When Pd2Ga3 (P-3m1, trigonal) is calculated with r2SCAN, the lowest optical phonon at the zone centre (negative if imaginary) is 97.29 cm⁻¹.

We ran PET-MAD-S 1.6 (machine-learned potential) on Au3CuAg2 (C2/m) and found that its volume is 16.6 Å³ per atom.

When InB2AsSb2 (P3m1, trigonal) is calculated with BEEF-vdW, the density of states within about 0.2 eV of the Fermi level is 0.327 states/eV per atom, the shear modulus (Hill average) is 12.10 GPa, the Young's modulus (Hill average) is 32.73 GPa, the elastic constant C11 is 122.3 GPa, the elastic constant C12 is 30.24 GPa and the elastic constant C13 is 20.32 GPa.

We ran PBEsol on LaTlSe2 (P63/mmc) and found that its long-wavelength refractive index (mean over directions) is 2.841 and its birefringence (extraordinary less ordinary index) is 0.060.

When PdAuNiSn2 (P3m1, trigonal) is calculated with MACE-MPA-0 (machine-learned potential), the volume is 18.9 Å³ per atom.

When TaCuAl (P4/nmm, tetragonal) is calculated with rMS-RPBEl, the density of states within about 0.2 eV of the Fermi level is 0.513 states/eV per atom.

We ran OFR2 on GeSi11C2 (R3m, rhombohedral) (remark: doubtful: it includes the strain energy of another functional's geometry) and found that its energy of formation is 0.24 eV per atom.

We ran PET-OMAD-S (machine-learned potential) on Al3As2Sb (I-4m2, tetragonal) and found that its bulk modulus is 60 GPa.

When Rb2AlH5 (P4/mmm, tetragonal) (constrained to the Cs2AlH5 lattice) is calculated with HSE12, the calculated smallest direct gap is 3.746 eV.

We ran PBEsol on RbScMgBr6 (P312, trigonal) and found that its volume is 34.4 Å³ per atom.

We ran r2SCAN on SrCaMg4In2Sn2 (Amm2) and found that its density is 4.214 g/cm³, its mean distance to the nearest neighbour is 2.998 Å, its lattice constant a is 6.568 Å, its lattice constant b is 6.574 Å, its lattice constant c is 12.63 Å and its mean distance from the In site to its 5 nearest neighbours is 2.887 Å.

When Na2CuAsS4 (I-42m, tetragonal) is calculated with WC, the calculated smallest direct gap is 0.834 eV.